(001) orthorhombic Li2Nd3In4 surface (No. 38) by DFT-r2SCAN → surface energy γ 0.92 J/m^2
hexagonal Na2O2 (sodium peroxide) (No. 189), (11-20) slab by DFT-r2SCAN → surface energy γ 0.63 J/m^2
(110) tetragonal Ca2ZrF8 surface (No. 121) by DFT-r2SCAN → surface energy γ 0.52 J/m^2
(101) orthorhombic K2CaBr4 surface (No. 55) by DFT-r2SCAN → surface energy γ 0.24 J/m^2
(112) orthorhombic MnFe2B4 surface (No. 71) by DFT-r2SCAN → surface energy γ 1.98 J/m^2
2H-NbS2 (P63/mmc), (0001) surface by r2SCAN+rVV10 → surface energy γ 0.19 J/m^2
KAg9Al2 (I41/amd), (321) surface by DFT-r2SCAN → surface energy γ 0.82 J/m^2
(201) orthorhombic YIrSi surface (No. 62) by DFT-r2SCAN → surface energy γ 1.60 J/m^2
CuCdP (F-43m), (211) surface by DFT-r2SCAN (remark: perhaps lowered by a distortion) → surface energy γ 0.36 J/m^2
(103) tetragonal MgGa2GeN4 surface (No. 121) by DFT-r2SCAN → surface energy γ 2.34 J/m^2
La3Ge (P42/n), (120) surface by DFT-PBEsol → surface energy γ 0.90 J/m^2
(01-18) rhombohedral Mn2NiPtSb2 surface (No. 160) by DFT-r2SCAN → surface energy γ 1.19 J/m^2
Cu3ScSe3 (R-3), (0001) surface by DFT-r2SCAN → surface energy γ 0.31 J/m^2
(210) orthorhombic ordered Ga0.75Al0.25N surface (No. 31) by DFT-r2SCAN → surface energy γ 2.00 J/m^2
(21-31) hexagonal TaAu2 surface (No. 191) by DFT-r2SCAN → surface energy γ 1.87 J/m^2
LiSi2P3 (Cmc21), (100) surface by DFT-r2SCAN → surface energy γ 0.70 J/m^2